Calculated properties

crystal & space group & system & theory & remark & result & experiment \\
\hline
Au2Cu & I4/mmm, #139 & - & vdW-DF3-opt1 & - & density of states within about 0.4 eV of the Fermi level 0.281 states/eV per atom & - \\
Ti2TaW2N5 & P3m1, #156 & carbon on the nitrogen site (next to 3 Ta and 3 Ti), 1 in 20 & HSE06 hybrid DFT & - & density of states within about 0.4 eV of the Fermi level 0.307 states/eV per atom & - \\
VPd6Cu2 & C2/m, #12 & - & DFT (PBEsol) & - & density of states within about 0.4 eV of the Fermi level 0.916 states/eV per atom & - \\
Zr5Te4 & I4/m & Ta substituting for Zr (12-fold site), 4% Ta & optB88-vdW & - & density of states within about 0.4 eV of the Fermi level 0.645 states/eV per atom & - \\
Ta6Nb2CN3 & P2/m & neutral Ta-on-Nb antisite, 24-atom cell & HSE06 hybrid DFT & - & density of states within about 0.4 eV of the Fermi level 0.340 states/eV per atom & - \\
hexagonal Mn3Ge & P63/mmc, #194 & - & DFT-LDA & - & density of states within about 0.4 eV of the Fermi level 1.477 states/eV per atom; spin polarisation near the Fermi level -4.92 %; largest spin moment on one atom 2.054 μB & ordered moment = 2.4 μB (D0_19, for Mn, 77 K, composition Mn3.4Ge) \\
MnCo5 & Amm2 & - & r2SCAN meta-GGA & - & density of states within about 0.4 eV of the Fermi level 1.023 states/eV per atom; spin polarisation near the Fermi level -56.32 %; largest spin moment on one atom 3.090 μB & - \\
Sn3Ge8Si & Pmm2, #25 & indium on the tin site (next to 2 Si and 2 Sn), 1 in 12 & DFT (PBEsol) & - & density of states within about 0.4 eV of the Fermi level 0.110 states/eV per atom & - \\
Mg4Zn3 & P6/mmm, #191 & - & r2SCAN meta-GGA & - & density of states within about 0.4 eV of the Fermi level 0.304 states/eV per atom & - \\
Ca2RhIn8 & P4/mmm, #123 & neutral indium-site vacancy (site 2 of 3), 33-atom cell & DFT-LDA & - & density of states within about 0.4 eV of the Fermi level 0.451 states/eV per atom & - \\
infinite-layer CaCuO2 & - & - & SCAN+rVV10 & - & density of states within about 0.4 eV of the Fermi level 0.171 states/eV per atom & - \\
Zr4NiSn & P4/mcc, #124 & cadmium on the tin site, 1 in 4 & r2SCAN meta-GGA & - & density of states within about 0.4 eV of the Fermi level 1.166 states/eV per atom & - \\
Ba2CuGeSi2 & Fmmm, #69 & neutral barium-site vacancy (next to 2 Cu, 2 Ge and 8 Si), 24-atom cell & HSE06 hybrid DFT & - & density of states within about 0.4 eV of the Fermi level 0.325 states/eV per atom & - \\
VSnS2Se2 & P-3m1, #164 & - & r2SCAN meta-GGA & - & density of states within about 0.4 eV of the Fermi level 0.316 states/eV per atom; spin polarisation near the Fermi level 82.22 %; largest spin moment on one atom 1.369 μB & - \\
Ca5Ge3H & I4/mcm, #140 & neutral hydrogen self-interstitial, 36-atom cell & HSE06 hybrid DFT & - & density of states within about 0.4 eV of the Fermi level 0.379 states/eV per atom & - \\
La6P5S & C2/m, #12 & - & DFT (PBEsol) & - & density of states within about 0.4 eV of the Fermi level 0.208 states/eV per atom & - \\
RuCo2Ni & P4/mmm, #123 & gold on the ruthenium site, 25% Au & HISS & - & density of states within about 0.4 eV of the Fermi level 0.261 states/eV per atom; spin polarisation near the Fermi level -39.65 %; net spin moment of the cell 26.61 μB; largest spin moment on one atom 2.185 μB & - \\
TaMo2Se2Te4 & P3m1, #156 & neutral tellurium-site vacancy (site 4 of 4), 36-atom cell & rev-vdW-DF2 & - & density of states within about 0.4 eV of the Fermi level 0.480 states/eV per atom & - \\
LaTa2N4 & Cmcm & Lu substituting for La, 1 in 6 & HISS & - & density of states within about 0.4 eV of the Fermi level 0.120 states/eV per atom & - \\
Ti2Rh & I4/mmm, #139 & vanadium on the titanium site, 1 in 18 & DFT (PBEsol) & - & density of states within about 0.4 eV of the Fermi level 0.623 states/eV per atom & - \\
Rh4Zn3Sb & I4/mmm, #139 & lead on the antimony site, 1 in 4 & r2SCAN+rVV10 & - & density of states within about 0.4 eV of the Fermi level 0.249 states/eV per atom & - \\
Ba3Zr2O6 & I4/mmm & - & DFT (PBEsol) & doubtful: the average over energy may be far from the value at the Fermi level itself, and can even change the other way & density of states within about 0.4 eV of the Fermi level 0.221 states/eV per atom & - \\
ZrPdGe & P21/m & - & HSE06 hybrid DFT & - & density of states within about 0.4 eV of the Fermi level 0.234 states/eV per atom & - \\
Fe11Si5 & Pm-3m, #221 & - & r2SCAN meta-GGA & - & density of states within about 0.4 eV of the Fermi level 0.718 states/eV per atom; spin polarisation near the Fermi level -11.30 %; largest spin moment on one atom 2.832 μB & - \\